DFT results

Task: estimate the RPBE//rev-vdW-DF2 result for the dissociation of adsorbed HCN into adsorbed CN and H on Al(CH$_3$)-precovered Al/Ni-terminated NiAl(110) (7.5 Al(CH$_3$)/nm²) (A = 0.94 nm²) (remark: an adsorbed state may be short-lived; the barrier may be too high, as the path starts above the reactants' lowest state; the saddle has no imaginary mode on a rigid slab; the layer rearranges into a higher form than its reference, and a lower one may exist; the reactant is unbound in this method, so this means little).
Answer: activation barrier from the adsorbed reactant 1.76 eV

Task: estimate the RPBE//rev-vdW-DF2 result for the reaction Al(CH3)2Br* → Al(CH3)2* + Br* on Al-terminated Al3Ti(110) (remark: an adsorbate has partly split; only an estimate, as no saddle converged; the top lies below the separated reactants or products).
Answer: activation barrier from the adsorbed reactant -0.08 eV

Task: estimate the rev-vdW-DF2 result for *MoO$_3$ → *MoO$_2$ + *O over Mo(111) (remark: this method missed its lab check).
Answer: activation barrier from the adsorbed reactant 0.69 eV and energy of the transition state relative to the gas-phase reactant -7.05 eV

Q: What does r2SCAN+rVV10//rev-vdW-DF2 give for C–H bond cleavage in adsorbed 1,3-cyclohexadiene to give cyclo[CH$_2$CHCHCHCHCH]* and H* on Rh(211) (chd: 1,3-cyclohexadiene) (remark: the same calculation in rev-vdW-DF2 missed its lab check; the slab's lower magnetic state isn't used)?
A: The activation barrier from the adsorbed reactant is 0.40 eV and the energy of the transition state relative to the gas-phase reactant is -2.93 eV.